{"compound": "amorphous SiO2 with 2.1 OSiMe3 and 2.1 OH per nm²", "system": "etch step (*O)3Si(OSi(CH3)3) + HF(g) + NH3(g) → (*O)2SiF(OSi(CH3)3) + *OH + NH3(g) (HF breaking the Si-O back bond, with NH3 as the proton's relay), at the Si that starts bonded to O at 1.59, O at 1.61, O at 1.65 and O at 1.65 Å, whose 1.61 Å bond breaks, 1.45 nm² cell", "method": "r2SCAN+rVV10", "remark": "this method missed its lab check on barriers; one patch of a glass that a learned potential made; one site of one small amorphous model", "activation energy E_a with respect to the adsorbed reactant state [eV]": 0.86, "E(TS) − E(separated reactants) [eV]": -0.69, "backward barrier from the surface-bound products [eV]": 0.22}